| formula | space group | functional | remark | energy of mixing from Hf3Zr3GeSi2 and Nb3Zr3GeSi2 in the P-62m structure [meV/atom] |
|---|---|---|---|---|
| HfNb2Zr3GeSi2 | Amm2 | HSE06 | doubtful: the cell and its end members may not have kept one structure | -14.84 |